Computed values

monoclinic Ga2O3, Cl_{O}-Li_{Ga}, charge 0, spin 1/2, on the Ga site with 4 O at a mean 1.84 Å and the O site with 3 Ga at a mean 1.91 Å, about C1 symmetry, nucleus: O with 3 Ga at 1.86 to 2.02 Å, 2.45 Å from the atom with the most spin / r2SCAN on HSE06 geometries (remark: in a test radical the isotropic part was over 25% off the all-electron value) / ¹⁷O isotropic hyperfine coupling constant -46.2 MHz / anisotropic part b of the ¹⁷O hyperfine interaction (A∥ = a_iso + 2b) -32.6 MHz
alpha-Al2O3 in R-3c, Hf_{Al}-V_{Al}, charge +1, spin 3/2, about C1 symmetry, nucleus: O with 3 Al at 1.87 to 1.95 Å, with the most spin / PBEsol on HSE06 geometries (remark: the ground state is unsure) / ¹⁷O isotropic hyperfine coupling constant -9.02 MHz / anisotropic part b of the ¹⁷O hyperfine interaction (A∥ = a_iso + 2b) -31.9 MHz / ¹⁷O quadrupolar coupling constant CQ -9.37 MHz / net spin within the atom's Voronoi cell 0.636 electrons